Simulation summary

PBEsol ΔSCF on r2SCAN+rVV10 geometries run on bare Ir(111), Cl atom (bonded to 3 Ir of the surface) of reacted GeCl4 (split into Cl3Ge (on Ir) and Cl (on Ir)), coverage 0.98 per nm² (remark: its lab check passed, but had no case like this; other products may be lower) finished: Cl 2p3/2 core-electron binding energy (CEBE) from E_F on a scale anchored to one measured line = 198.89 eV
HSE06 on r2SCAN geometries run on a-InGaZnO₄ obtained at a quenching rate of 3 K ps⁻¹, O atom (bonded to 2 In, 1 Ga and 1 Zn; 2.81 Å from the defect) at interstitial H (charge -1; as H on metal; nearest metals Zn at 1.6 Å, Zn at 1.9 Å, In at 2.5 Å, Zn at 2.7 Å and In at 2.8 Å) (remark: such values missed their lab check; a learned potential made the glass; usually not the lowest form at this charge; includes a lasting rearrangement of the glass; the sign means little, as η is near 1) finished: ¹⁷O quadrupole coupling constant (C_Q) = 1.68 MHz
ωB97M-V//ωB97X-D3(BJ) run on the gas-phase dissociative ionization e⁻ + WF(OH) → WF⁺ + OH + 2 e⁻ (remark: not checked against measurements; a ground state's spin is unsure) finished: 0 K thermochemical threshold energy = 13.57 eV
HSE06-D3(BJ)//r2SCAN+rVV10 run on F-terminated Si(100)-(2×1), one F per dimer atom, etch step (*Si)SiF3 + *Si-F → *Si + *Si + SiF4(g) (SiF4 leaving, with a neighbour's F; once the site has reacted with 2 F2), cell area 1.18 nm² (remark: r2SCAN+rVV10 missed its lab check on desorption) finished: ΔE_rxn including desorption of the products = 0.80 eV, product desorption energy = 0.39 eV
r²SCAN run on substitutional platinum on an titanium site in a-Ti₄₂C₁₇N₄₁, site-averaged (remark: not checked against measurements; a learned potential made the glass) finished: substitution energy relative to bulk Pt and bulk Ti = 4.19 eV
r²SCAN run on amorphous phase of In-Ga-Zn-O with 1:1:4 cation stoichiometry, O atom (bonded to 1 Ga and 3 Zn; to 1 Ga and 2 Zn without the defect; 3.20 Å from the defect) at interstitial H (charge +1; as a hydroxyl; nearest metals Zn at 2.4 Å, Zn at 2.4 Å, Zn at 2.5 Å, Zn at 2.7 Å and Zn at 2.8 Å) (remark: not checked against measurements; a learned potential made the glass; without the cell's charged background, about 0.2 eV higher per unit of positive charge; with the core hole its sign may differ) finished: O 1s binding energy shift in the initial-state approximation, relative to the O mean in the pristine film = -0.15 eV, initial-state ΔBE(O 1s) vs. the same atom without the defect = 0.30 eV
r2SCAN+rVV10//rev-vdW-DF2 run on elementary step AlBr₃* → AlBr₂* + Br* on the Al-terminated (110) surface of γ-TiAl (remark: the same calculation in rev-vdW-DF2 missed its lab check; the slab's lower magnetic state isn't used) finished: transition-state energy relative to the adsorbed reactant = 0.10 eV, energy of the activated complex relative to the reactant in the gas phase = -2.13 eV
PBEsol run on Zn at the Σ7 [1̄11] symmetric tilt boundary with a (321) boundary plane in bcc Mo, areal solute density 1/0.93 nm⁻² (remark: the same calculation in r2SCAN missed its lab check) finished: energy change on moving the solute from a substitutional site in bulk Mo to the most stable segregation site = -0.63 eV
harmonic transition-state theory on rev-vdW-DF2 run on reaction of adsorbed Ta(CH₃)₃Cl₂ with adsorbed Si to form adsorbed Ta(CH₃)₃Cl and adsorbed SiCl on the Si-terminated (101̄2) facet of TaSi₂ (remark: this method missed its lab check on barriers; a lower path, on which other bonds change too, may exist) finished: log10(k_f/s⁻¹) at 200 °C, per site at unit coverages = -1.9, log10(k_f/s⁻¹) at 300 °C, per site at unit coverages = 0.7, log10(k_f/s⁻¹) at 400 °C, per site at unit coverages = 2.6, log10 k_b (s⁻¹ per site, unit coverages) at 300 °C = -2.4
HSE06 on r2SCAN+rVV10 geometries run on the 180° domain wall on (010) in polar orthorhombic (Pca21) HfO2, with the tetragonal pattern kept and the polar layers in register, at -3% biaxial strain across the polar axis (remark: not checked against measurements) finished: areal energy density of the domain wall = 490.4 mJ/m², domain-wall migration barrier for a one-step shift of the whole wall, with O staying in its cation tetrahedron = 23.5 mJ/m²
ωB97M-V//ωB97X-D3(BJ) run on electron-attachment-induced cleavage of vapor-phase RuFCl₂ into neutral RuFCl and the atomic chlorine anion (remark: not checked against measurements) finished: 0 K thermochemical threshold energy = -1.24 eV
HISS run on zinc-blende gallium monoarsenide, Ni in an interstitial position, total magnetization (μB): 1 for q = +1, 0 for q = 0, metastable minimum for q = 0 (remark: one vibration describes it poorly; such values missed their lab check) finished: HR factor, q = +1, starting at the q = 0 geometry = 21, energy of the effective phonon mode at charge +1, 1D configuration coordinate for the +1/0 transition = 12 meV, HR factor, q = 0, starting at the q = +1 geometry = 69, energy of the effective phonon mode at charge 0, 1D configuration coordinate for the +1/0 transition = 10 meV
r2SCAN+rVV10 with HSE06 band edges run on zinc-blende InP (F-43m), interstitial Pd, in the growth that favours it most, with chemical potentials relative to the elements of -0.83 eV for Pd (remark: a lower state may be missing; not converged with the cell's size; not checked against measurements) finished: ΔE_f(q = +2) with the Fermi energy at the VBM = 1.54 eV
RPBE//rev-vdW-DF2 run on the reaction SiCl2SiCl3* → SiCl3* + SiCl2* on Ni/Si-terminated NiSi(111) (remark: not checked against measurements) finished: reaction energy with each species adsorbed separately = -0.76 eV
HSE06 on r2SCAN+rVV10 geometries run on monoclinic (P21/c) HfO2 with uncompensated vacancies on 3.12% of the O sites, stress-free, Hf32O62 cell (remark: not checked against measurements) finished: energy of the highest filled state with respect to the polar Pca2_1 phase's, with the anions as the alignment reference = 0.36 eV, conduction-band-minimum shift from the polar Pca21 phase's value, anion-aligned = 0.15 eV
PBE0-D3(BJ)//ωB97X-D3(BJ) run on gas-phase dissociative ionization e⁻ + GeMe3Et → GeMe2Et + CH3⁺ + 2 e⁻ (remark: not checked against measurements) finished: 0 K thermochemical threshold energy = 13.33 eV
scalar-relativistic MP2 run on Cs–W pair (neutral atoms, isolated), lowest-lying state found, measured from the free-atom dissociation limit (remark: not checked against measurements; lacks spin-orbit coupling, which matters here; less sure, as one determinant describes the pair poorly) finished: interaction energy ΔE_int at 2.6 Å = -0.080 eV, interaction energy ΔE_int at 2.8 Å = -0.519 eV
PBE0-D3(BJ)/SMD//B3LYP-D4 run on acidic In–N hydrolysis (cluster: InCl₂(H₂O)-NH₂, model for: InN, etchant: aq. H₃O⁺), with 3 extra water molecules treated explicitly, 1 mol L⁻¹ etchant, via hydrolysis (remark: this method missed its lab check; the change with temperature is unreliable; the metal has fewer neighbors than in many solids, so may react far more easily than its film; the metal may hold too few waters; ωB97M-V's barriers on metals are below measured ones) finished: log10 k (Eyring, per bond, k in s⁻¹, 80 °C, 1 M etchant) = 4.0, log10 k (Eyring, per bond, k in s⁻¹, 160 °C, 1 M etchant) = 5.6
PBEsol ΔSCF on HSE06 geometries run on Si2N2O on Si(001), N atom (bonded to 3 Si at 1.72 to 1.77 Å; 3.2 Å into the amorphous Si2N2O from the interface) in a stack (remark: atoms' shifts narrowly missed their lab check; one small model of the interface) finished: ΔE_B(N 1s) referenced to the average line position inside the a-Si₂N₂O layer = -0.02 eV, N 1s XPS shift (initial-state part, referenced to the average peak position inside the amorphous Si₂N₂O film) = 0.12 eV, total minus initial-state N 1s core-level shift (both relative to the mean line inside the amorphous Si₂N₂O) = -0.14 eV
r²SCAN run on amorphous In-Ga-Zn oxide (In:Ga:Zn = 2:1:3), O atom (bonded to 1 In, 1 Ga and 1 Zn; 3.05 Å from the defect) at an O vacancy (charge 0; the missing O was bonded to 1 In, 2 Ga and 1 Zn; nearest metals Ga at 1.5 Å, In at 1.9 Å, Zn at 2.0 Å, Ga at 2.4 Å and In at 3.2 Å) (remark: such values missed their lab check; a learned potential made the glass; the sign means little, as η is near 1) finished: ¹⁷O quadrupole coupling constant (C_Q) = -4.66 MHz, asymmetry parameter η of the electric field gradient tensor = 0.99
optB86b-vdW run on antiparallel bilayer of ZrS2 on GaSe midway between AbbA BaC and AbbA CbA stacking, registry given bottom first, anions in caps, strained to a shared lattice constant a (remark: not checked against measurements) finished: change in electrostatic potential from the bottom vacuum to the top vacuum = -89.4 mV
r2SCAN molecular dynamics run on trisilicon tetranitride, silicon recoil atom, β-Si₃N₄ crystal structure, CN = 4 (N), 182-atom box at 0 K, [-0.11 -0.13 0.24 1] recoil, 23° from a direct hit on a bonded neighbour, N atom 1.6 Å downrange at a lateral offset of 0.7 Å, single run with E_PKA = 56.3 eV finished: instantaneous KE of the primary recoil (t = 3.44 fs) = 42.40 eV, instantaneous KE of the primary recoil (t = 5.25 fs) = 27.64 eV, instantaneous KE of the primary recoil (t = 7.31 fs) = 21.82 eV, instantaneous KE of the primary recoil (t = 11.27 fs) = 18.83 eV, instantaneous KE of the primary recoil (t = 16.33 fs) = 13.44 eV, instantaneous KE of the primary recoil (t = 24.73 fs) = 1.79 eV
HSE06 + one-dimensional multiphonon theory run on m-zirconium(IV) oxide, Ge substitutional on Zr, net magnetization 1 μB (q = -1), 0 μB (q = -2) (remark: one charge is never the lowest (negative U); such values missed their lab check badly, and real capture can be far faster) finished: direct NMP electron capture cross section, 300 K, charge state -1 = 2.3e-17 cm², direct NMP electron capture cross section, 150 K, charge state -1 = 4.4e-18 cm², direct NMP electron capture cross section, 450 K, charge state -1 = 6.3e-17 cm², C_n (300 K, direct multiphonon capture, defect charge q = -1 before capture) = 1.6e-10 cm³/s, apparent activation energy for thermally activated electron capture, from σ_n(T) near 300 K, capture at charge -1 = 0.06 eV
r2SCAN+rVV10 run on initially bare Ge(100), with buckled dimers (p(2×2)), after adsorbing 3.1 Br per nm², 1.28 nm² cell finished: mean net atomic charge (Bader) before modification, surface Ge that gains 1 added Br neighbours = 0.07 e, ⟨q_Bader⟩ after modification, surface Ge coordinated by 1 added Br = 0.40 e, mean Ge–Ge back-bond length before modification, for back bonds that stay intact, surface Ge bonded to 1 of the added Br = 2.500 Å, avg. Ge-Ge back bond length, modified surface, intact bonds, surface Ge with 1 added Br = 2.480 Å
PBEsol run on polar orthorhombic (Pca21) Hf0.5Zr0.5O2 with Al on 12.5% of the cation sites and compensating vacancies on 3.12% of the O sites, (001) film at 0% biaxial strain, one quasi-random Hf14Zr14Al4O62 cell (remark: not checked against measurements; the polar phase is strongly distorted; a more distorted form of the stress-free polar phase is lower) finished: mean electronic dielectric constant = 5.10
rev-vdW-DF2//r2SCAN+rVV10 run on methyl-terminated amorphous SiO₂ with residual OH (2.8 Si-CH₃ and 1.4 OH per nm²), a model of SiOCH, reaction [C4H9O3P]H* + MoCl5 → [C4H9O3P]MoCl4* + HCl at a full inhibitor layer of butylphosphonic acid (bound by BuPO3H2 + OH* → PC4H10O3* + H2O; 0.7 per nm²), supercell area of 1.45 nm² (remark: not checked against measurements; a chelated product may be lower; one patch of a glass that a learned potential made; the slab may have a lower form) finished: ΔE_r for forming the adsorbed products from the non-interacting reactants = -0.52 eV, overall reaction energy, separated reactants to separated products = -0.01 eV
r2SCAN+rVV10//rev-vdW-DF2 run on reaction ZrCpCl* → ZrCl* + (Cp)* on Si-terminated ZrSi2(021) (axes c < a < b) (remark: this method puts whole depositions too far uphill) finished: reaction energy with each species adsorbed separately = 1.10 eV
r2SCAN+rVV10 run on polar orthorhombic (Pca21) HfO₂ with Bi on 6.25% of the cation sites and compensating vacancies on 1.56% of the O sites, zero stress, single Hf₃₀Bi₂O₆₃ SQS, homogeneous polarization switching via Pbcm, O ions crossing the cation planes (remark: this method missed its lab check; real films switch at far lower fields) finished: intrinsic E_c from the steepest slope of the path (forward) = 18.7 MV/cm, homogeneous-switching coercive field from the path's steepest slope, backward = 16.5 MV/cm
LDA run on wurtzite Al0.67Sc0.33N with Mg on 8.33% of the cation sites and O on 8.33% of the anion sites, stress-free, one quasi-random Al28Sc16Mg4N44O4 cell, uniform polarization reversal through the layered hexagonal structure (remark: not checked against measurements) finished: polarisation switching barrier = 45.0 meV per formula unit, energy difference between the reversed and initial states at fixed dopant positions = 16.2 meV per formula unit
PBEsol run on hexagonal lanthanum sesquioxide, Hᵢ migration, path: the lowest for long-range travel within one plane, charge -1 (remark: not checked against measurements) finished: activation barrier for hopping = 1.38 eV, pressure derivative of the migration barrier, dE_m/dP = 11.6 Å3, slope of migration energy vs. tensile biaxial strain in the (001) plane = 70 meV/%, min. dE_m/dε over orientations (uniaxial stress ∥ [100], tensile ε > 0) = -76 meV/%, max. dE_m/dε over orientations (uniaxial stress ∥ [100], tensile ε > 0) = 59 meV/%
LAK on r2SCAN geometries run on amorphous phase of In-Ga-Zn-O with 1:2:1 cation stoichiometry, In atom (neighbours O at 2.13, 2.13, 2.14, 2.16, 2.22 and 2.44 Å; nearest metal Zn at 3.02 Å; 3.61 Å from the defect) at an O vacancy (charge +1; the missing O was bonded to 3 Ga; nearest metals Ga at 1.8 Å, Ga at 1.9 Å, Ga at 2.1 Å, Zn at 2.7 Å and Ga at 3.6 Å) (remark: a learned potential made the glass; this form is never the stable one in HSE06) finished: N_s↑ − N_s↓ in the atom's PAW sphere = 0.001 electrons, p spin population ρ_p inside the atom's PAW sphere = 0.002 electrons, net spin of d character in the atom's projector augmented-wave sphere = 0.001 electrons
r2SCAN+rVV10 run on polar orthorhombic (Pca21) HfO₂ with Sr on 3.12% of the cation sites and compensating vacancies on 1.56% of the O sites, cell relaxed to zero stress, single Hf₃₁SrO₆₃ SQS, all units switched together via the tetragonal structure finished: transition-state volume per cation = 33.40 Å3, calculated E_g (at the transition state) = 4.37 eV